Calculated properties

Compound  Symmetry  Functional  E_form [eV atom⁻¹]
Ba2GeSb2  P21/c  r2SCAN+rVV10  -0.98
tetragonal MgPd2Ag  P4/mmm, tetragonal  r2SCAN  -0.44
tetragonal MgAg2Sb  I4/mmm, tetragonal  r2SCAN  -0.08
orthorhombic Pb2CoPaS5  Cmc2_1, orthorhombic  r2SCAN  -1.04